lanthanum stannate (La2Sn2O7) (Fd-3m) | GW (G0W0@r²SCAN) | calculated widest band gap in the vicinity of the Fermi level: 4.692 eV | calculated electronic gap between occupied and empty levels: 4.692 eV [measured: band gap 4.3 eV (pyrochlore)]
Sc2HfIr3 (P4/mmm), (110) surface, 4.4 Å film | vdW-DF3-opt2 | electron work function: 4.17 eV
(100)-oriented Hf2Nb3C2N3 surface (C2/m), 4.6 Å thin film | PET-OMAD-S (machine-learned potential) | surface formation energy: 3.87 J/m2
Ti5TaN6 (titanium tantalum nitride) (C2/m), (010) surface, 13.5 Å thin film | PBEsol | electron work function: 3.28 eV
Ag2AlBO4 (I-4), (100) surface, 9.6 Å film | HSE12s | calculated direct band gap: 2.932 eV
Au5Ag4Zn4 (I4/m), (110) surface, 14.2 Å film | r²SCAN | electron work function: 4.01 eV
Ba-Y-In compound BaY4In5 (P4/mmm), (101) surface, 11.1 Å thin film | HSE06 | calculated band gap: 0.00 eV
Al4Se4TeS (Pmm2) | r²SCAN | hole conductivity effective mass (directional harmonic mean): 1.550 mₑ